First-principles data

compound & symmetry & system & method & remark & result \\
\hline
Zr$_2$NbC & Cmcm & (010)-plane biaxial strain: +3%, cell clamped out of plane & HSE06 & - & lowest ω$_{opt}$(Γ) (< 0 if imaginary) -137.6 1/cm \\
YTaAs & I4/mmm & +2.25% biaxial strain in the (001) plane & HSEsol & doubtful: the k-mesh, or the interpolation on it, may be too coarse & average DOS within approximately ±0.2 eV of the Fermi level 0.496 states/eV per atom \\
ZnFr$_2$F$_4$ & I4/mmm & - & PBEsol & - & mean atomic volume 19.6 Å³/atom \\
AuLiC$_2$ & P-6m2 & - & r²SCAN & - & static dielectric constant ε$_0$ 7.6 \\
CoIr$_2$Ba & R3m & - & PBEsol & - & c$_{12}$ 118.0 GPa; c$_{13}$ 23.06 GPa; c$_{33}$ 138.3 GPa; c$_{44}$ 13.53 GPa; largest local spin magnetic moment μ$_{spin}$ 1.481 μB; VRH Poisson's ratio 0.319 \\
MgSc2N & R-3m & - & PBEsol & - & ΔE$_f$ -1.07 eV/atom \\
PdNbGe & I4/mmm & - & PBEsol & - & mean atomic volume 15.7 Å³/atom \\
LuGaO3 & R-3c & - & MS0 & - & mean atomic volume 10.7 Å³/atom \\
SnPdYLi & F-43m & - & WC & - & directionally averaged hole effective mass (harmonic mean) 0.253 m_0 \\
AuO2F6 & P-1 & at 1 GPa & HSE06+D3(BJ) & - & magnetic moment per atom 0.11 μB/atom \\
GaAgMgTe$_3$ & Cm & - & PET-MAD-S 1.6 (machine-learned potential) & - & mean atomic volume 31.8 Å³/atom \\
Be$_4$Li$_2$NaKSb$_2$P$_2$ & Cm & - & PET-OMAD-S (machine-learned potential) & doubtful: the cell and its end members may not have kept one structure & KNaLi$_2$Be$_4$P$_4$–KNaLi$_2$Be$_4$Sb$_4$ mixing energy (C2/m endmembers as reference) 22.38 meV per atom \\